Computed values

Compound; Space group; System; Functional; Energy of formation [eV]
FeInTeO6; P321; neutral O vacancy (VO), O-rich chemical potentials; r²SCAN+rVV10; 3.18
Bi3Pd3O11; Pn-3; neutral O vacancy, O-rich; r²SCAN; 1.06
Ti6Al2C5; R-3m; neutral Al vacancy (VAl), Al-rich chemical potentials; r²SCAN; 1.82
Cu2MoTe4; I-42m; neutral Cu vacancy (VCu), Cu-rich chemical potentials; r²SCAN+rVV10; 1.07
Hf6IrGa2; I4/mcm; neutral Ga vacancy (VGa), Ga-rich chemical potentials; r²SCAN; 2.59
AgCuHgSnS4; I-4; neutral Ag vacancy, Ag-rich; r²SCAN; 0.71
ThNH; R-3m; neutral N vacancy (VN), N-rich chemical potentials; r²SCAN; 4.27
MnCoAl2; R-3m; neutral Mn vacancy (VMn), Mn-rich chemical potentials; r²SCAN; 0.52